Computed values

ordered Ni₃As₀.₅P₀.₅ in #38 | r²SCAN | interband contribution to ε2 at 0.5 eV 63 | interband contribution to ε2 at 0.75 eV 40 | interband contribution to ε2 at 1 eV 31 | interband contribution to ε2 at 1.25 eV 25 | interband contribution to ε2 at 1.5 eV 21 | interband contribution to ε2 at 2 eV 16
YTeCl in #59 | r2SCAN+rVV10 | hole effective mass along a 0.23 m₀ | hole effective mass along [010] 0.57 m₀ | hole effective mass along the c axis 13 m₀